Calculated properties

formula  space group  case  functional  result
La11V4O26  P-1  (010) surface, ending in O over O and O  r2SCAN  change in distance of the outermost O atoms from the slab midplane on relaxation -0.49 angstrom
TiP-type hafnium phosphide  -  (10-11) slab, a half layer of P termination above P and Hf  r2SCAN  change in distance of the outermost P atoms from the slab midplane on relaxation 0.07 angstrom
LaY4In5  P4/mmm  (110) surface, ending in LaY4In5 over LaY4In5  r2SCAN  change in distance of the outermost La atoms from the slab midplane on relaxation 0.17 angstrom; change in distance of the outermost Y atoms from the slab midplane on relaxation 0.09 angstrom
LaZnSn  P63/mmc  (10-10) slab, 0.5 La (out of 2 La) termination above Zn (out of ZnSn), Sn (out of ZnSn), 1.5 La (out of 2 La) and ZnSn  r2SCAN  change in distance of the outermost La atoms from the slab midplane on relaxation -0.24 angstrom
Ba2BiZrO6  P-1  (0 2 1) slab, O termination above O and O  r2SCAN  change in distance of the outermost O atoms from the slab midplane on relaxation -0.29 angstrom
Hf2MnCo  P4/mmm  (100) surface, ending in half a plane of Hf over MnCo  r2SCAN  change in distance of the outermost Hf atoms from the slab midplane on relaxation -0.20 angstrom
HgCd5O6  C2/m  (1 1 -1) slab, O termination above 2 Cd  r2SCAN  change in distance of the outermost O atoms from the slab midplane on relaxation -0.13 angstrom
calcium selenite  P21/c  (1 0 0) slab, O termination above Se  r2SCAN  change in distance of the outermost O atoms from the slab midplane on relaxation -0.12 angstrom
Sr2CdAs2  Cmc21  (100) surface, ending in Sr2CdAs2 over Sr2CdAs2  r²SCAN+rVV10  change in distance of the outermost Cd atoms from the slab midplane on relaxation 0.01 angstrom
Ca2Fe2Si2C  C2/m  (0 0 1) slab, Ca termination above Si  r2SCAN  change in distance of the outermost Ca atoms from the slab midplane on relaxation -0.05 angstrom
Ga7AlO12  P-1  (0 0 1) slab, O termination above 2 Ga, O and O  r2SCAN  change in distance of the outermost O atoms from the slab midplane on relaxation 0.01 angstrom
AgAsSeO6  P312  (0001) slab, a half layer of Ag termination above 3 O  r2SCAN  change in distance of the outermost Ag atoms from the slab midplane on relaxation -0.32 angstrom